Simulation summary

We ran LDA on N5 Ta2 V3 (space group P-6m2, #187) (remark: doubtful: it includes the strain energy of another functional's geometry) and found that its heat of formation is -1.51 eV/atom.
When Bi1 Cu3 In1 Sn1 (space group R3, #146) (using the Au3InSnBi cell parameters) is calculated with r2SCAN (remark: doubtful), the N(E) within ~0.2 eV of EF is 0.405 states/eV per atom.
We ran LDA on C18H12BrN3O3 (space group P-1, #2) and found that its computed VBM–CBM gap is 2.16 eV.
We ran HSE06 on Mo2 Ta3 W3 (space group Immm, #71) and found that its mean atomic volume is 16.4 Å^3/atom.
We ran SevenNet-l3i5 (machine-learned potential) on Ge1 Pb2 S1 Sn2 Te4 (space group Imm2, #44) (-0.5% (001) biaxial strain) and found that its mean atomic volume is 31.7 Å^3/atom.
We ran PBEsol on O4 Pd1 Tc1 (space group P21/c, #14) (+1.5% (001) biaxial strain) and found that its computed VBM–CBM gap is 0.00 eV.
When As1 Fe1 Ni1 (space group P-62m, #189) is calculated with MACE-MPA-0 (machine-learned potential) (remark: not the ground state), the heat of formation is -0.13 eV/atom.
When C1 N4 Nb5 (space group R-3m, #166) is calculated with PET-OMat-S (machine-learned potential), the heat of formation is -0.85 eV/atom.